First-principles data

Cs2RbFeBr5F in Cm by r²SCAN+U => maximum magnetic moment on an individual atom 3.76 μ_B, saturation magnetic polarisation J_s 0.00 T, ferromagnetic stabilization energy relative to the lowest competing magnetic order -2 meV per magnetic atom
niobium vanadium nitride (Nb4VN6) in P6322, no. 182 by r²SCAN => maximum magnetic moment on an individual atom 1.14 μ_B, saturation magnetic polarisation J_s 0.11 T, absolute DOS spin polarization at E_F 76 %, ferromagnetic stabilization energy relative to the lowest competing magnetic order 15 meV per magnetic atom
actinium manganese oxide (Ac2Mn3O9) in I23, no. 197 by r²SCAN => maximum magnetic moment on an individual atom 2.47 μ_B, saturation magnetic polarisation J_s 0.00 T, ferromagnetic stabilization energy relative to the lowest competing magnetic order -10 meV per magnetic atom
NiCoO2 in Pnnm by r²SCAN+U => maximum magnetic moment on an individual atom 2.57 μ_B, saturation magnetic polarisation J_s 0.00 T, ferromagnetic stabilization energy relative to the lowest competing magnetic order -78.3 meV per magnetic atom
barium lanthanum oxide (BaLaO2) in P21/m, no. 11 by r²SCAN => maximum magnetic moment on an individual atom 0.10 μ_B, saturation magnetic polarisation J_s 0.00 T, absolute DOS spin polarization at E_F 0.00 %
vanadium manganese carbide (V5Mn4C2) in I4/mmm, no. 139 by r²SCAN => maximum magnetic moment on an individual atom 2.61 μ_B, saturation magnetic polarisation J_s 0.37 T, absolute DOS spin polarization at E_F 37 %
NiSi2O5 in P1, no. 1 by r²SCAN+U => maximum magnetic moment on an individual atom 1.68 μ_B, saturation magnetic polarisation J_s 0.00 T, ferromagnetic stabilization energy relative to the lowest competing magnetic order -71 meV per magnetic atom
FeRuIrAl intermetallic in P4mm, no. 99 by r²SCAN (remark: the magnetic order is undecided) => maximum magnetic moment on an individual atom 3.36 μ_B, saturation magnetic polarisation J_s 0.94 T, absolute DOS spin polarization at E_F 66 %, ferromagnetic stabilization energy relative to the lowest competing magnetic order 1 meV per magnetic atom